Calculated properties

Q: What does r2SCAN give for cubic HfZrNiCo (F-43m, cubic) (remark: doubtful: a missing or small moment may come from starting with too little spin, or none)?
A: The density is 10.18 g/cm³, the mean distance to the nearest neighbour is 2.737 Å, the lattice constant a is 6.322 Å and the mean distance from the Ni site to its 8 nearest neighbours is 2.737 Å.